{"formula": "zirconium(III) nitride (ZrN)", "case": "(10-10) film, ≈8 Å thick, N → As substitution at the outermost N sites", "xc": "LDA", "calculated energy gap [eV]": 0.0}